{"compound": "CoAl", "space_group": "R-3m", "system": "no spin", "method": "LDA", "density of states within about 0.4 eV of the Fermi level [states/eV per atom]": 1.086}
{"compound": "Al₃B₅Sb₈", "space_group": "P3m1, #156", "method": "SevenNet-0 (machine-learned potential)", "remark": "doubtful: it includes the strain energy of another functional's geometry", "energy of formation [eV per atom]": 0.38}
{"compound": "InBN₂", "space_group": "I4̄2d, #122", "method": "LDA", "remark": "doubtful", "hole mass (harmonic mean over directions) [m_e]": 0.863}
{"compound": "La2Sc2N3F3", "space_group": "Pm", "method": "PBEsol", "energy of formation [eV per atom]": -2.53}